DFT (LDA) predicts that MgIrZn (C2/m, #12) has a density of states within about 0.4 eV of the Fermi level of 0.537 states/eV per atom.
DFT (LDA) predicts that a neutral Vac_Ir center in RuIrCu₂Al₈ (P422, #89) (periodic cell with 48 atoms) has a density of states within about 0.4 eV of the Fermi level of 0.421 states/eV per atom.
DFT (r2SCAN) gives Y₅Ag (P4/mmm, #123) a density of states within about 0.4 eV of the Fermi level of 1.453 states/eV per atom, a shear modulus (Hill average) of 20.16 GPa, a Young's modulus (Hill average) of 52.30 GPa, an elastic constant C11 of 73.32 GPa, an elastic constant C12 of 24.87 GPa and an elastic constant C13 of 32.89 GPa.
r2SCAN+rVV10 gives the (101) face of Sc₃PdNi₂ (P4/mmm, #123) (12.0 Å slab) a work function of 3.59 eV.
DFT (r2SCAN) predicts that Mg3Pt3Zn2 (P63/mcm) has a lattice constant a of 7.688 Å and a lattice constant c of 5.119 Å.
MACE-MPA-0 (machine-learned potential) predicts that a neutral Mg vacancy (site 3 of 5) in Mg14InSn (P4/mmm) (32-atom cell, from the pure elements) has a defect formation energy of 0.53 eV.
DFT (r2SCAN) predicts that CoPtPdCu (P4mm, #99) has a density of states within about 0.4 eV of the Fermi level of 0.718 states/eV per atom, a spin polarisation near the Fermi level of -53.67 % and a largest spin moment on one atom of 2.218 μB.
r2SCAN+SOC predicts that a Hf_Au center in fcc Au (substituted fraction x = 1/27) (remark: doubtful) has a substitution energy of -1.57 eV.
BEEF-vdW gives V₃Mo₂Rh (P4/mmm, #123) a density of states within about 0.2 eV of the Fermi level of 0.860 states/eV per atom.
BEEF-vdW predicts that a neutral Vac_Cu center in Y₃CuO (Cmcm, #63) (periodic cell with 30 atoms) has a density of states within about 0.4 eV of the Fermi level of 0.836 states/eV per atom.
DFT (r2SCAN) gives BaCaMg₂P₂H₂ (Imma, #74) a volume of 19.9 Å³/atom.
DFT (r2SCAN) predicts that a (100)-oriented slab of Sc₃PdO (thickness: approx. 9 Å, indexing: ordered cell, substitution: Lu for outermost Sc) has a density of states within about 0.2 eV of the Fermi level of 0.785 states/eV per atom.
DFT (PBEsol) predicts that a Ni_Cu center (5-fold site) in Sr₂AgCu₃P₄ (C222, #21) (substituted fraction x = 1/9) has a substitution energy of -0.84 eV.
vdW-DF3-opt1 predicts that a neutral Hf vacancy (next to 3 N) in Hf8Ga2C3N3 (P-3m1) (48-atom cell, from the pure elements) (remark: doubtful: it includes the strain energy of another functional's geometry) has a defect formation energy of 3.24 eV.
HISS gives the (110) surface of AuAgIn (I4mm) (6.7 Å film) (remark: doubtful) a work function of 4.32 eV.
DFT (PBEsol) gives a Bi_Si center in LaCu₂GeSi (I4mm, #107) (substituted fraction x = 1/5) a substitution energy of 0.88 eV.
DFT (PBEsol) predicts that MgGa3 (Pm-3m) has a lattice constant a of 4.135 Å.
PET-OMat-S+D3(BJ) (machine-learned potential) gives HfSn2S4Se2 (C2/m) a shear modulus (Hill average) of 21.47 GPa, a Young's modulus (Hill average) of 54.13 GPa and a Poisson's ratio (Hill average) of 0.261.
SevenNet-0+D3(BJ) (machine-learned potential) predicts that the (101̄1) face of delta-phase Y₄Zr₃O₁₂ (9.6 Å slab) has a surface energy of 1.55 J/m2.
DFT (PBEsol) predicts that the (010) face of AgTlS (Pnma, #62) (8.7 Å slab) has an ionization energy of 5.07 eV.
MACE-MPA-0+D3(BJ) (machine-learned potential) predicts that Bi2Te2Se (P21/m) has a volume of 32.3 Å³/atom.
DFT (r2SCAN) gives Co4ZnSi3 (R3) a density of states within about 0.4 eV of the Fermi level of 0.366 states/eV per atom, a spin polarisation near the Fermi level of -25.76 % and a largest spin moment on one atom of 0.693 μB.
HISS gives the (100) face of BaRh₂Zn₂ (I4/mmm, #139) (6.7 Å slab) a computed band gap of 0.00 eV.
r2SCAN+D3(BJ) predicts that Sb₃AsTe₃ (Pm, #6) has a density of states within about 0.4 eV of the Fermi level of 0.158 states/eV per atom.
SG4 predicts that the (110) face of IrRh₂Ni₂Al₅ (P4/mmm, #123) (4.2 Å slab) has a density of states within about 0.2 eV of the Fermi level of 0.541 states/eV per atom.
PBEsol0 gives a neutral Oᵢ center in W₂Mo₂S₅Te₃ (P3m1, #156) (periodic cell with 48 atoms) (remark: doubtful: the cells may differ in a second way, such as a distortion that only some of them made, so their differences needn't come from the stated change) a computed widest gap near the Fermi level of 0.535 eV and a computed gap between filled and empty levels of 0.535 eV.
AM05 predicts that a Fe_Ru center in B2 TiRu (Pm3̄m, #221) (substituted fraction x = 1/16) (remark: doubtful: it includes the strain energy of another functional's geometry) has a substitution energy of 0.67 eV.
PET-OMAD-S (machine-learned potential) predicts that an Al_Ge center in Y₆ZnGeN₈ (P4̄2m, #111) (substituted fraction x = 1/4) has a substitution energy of -1.43 eV.
DD-PBE0 predicts that KScTeS (C2/m) has a computed band gap of 1.54 eV.
HISS predicts that Sr₅Ca (P6̄2m, #189) has a volume of 56.1 Å³/atom.
BEEF-vdW gives a neutral Bᵢ center in Hf₅Ru₆Sn (Immm, #71) (periodic cell with 24 atoms) a density of states within about 0.4 eV of the Fermi level of 0.343 states/eV per atom.
hybrid DFT (HSE06) gives a neutral N vacancy (site 2 of 6) in W5MoN6 (P3m1) (48-atom cell) a density of states within about 0.4 eV of the Fermi level of 0.548 states/eV per atom.